Crystal; Space group; Case; Functional; Remark; Metastable charge-state transition level (-2/-1) referenced to the VBM [eV]; Metastable charge-state transition level (-2/-1) under the CBM [eV]
monoclinic HfO2; P21/c, #14; N interstitial; HSE06 hybrid DFT; N_i can rearrange into a lower defect; 4.48; 1.21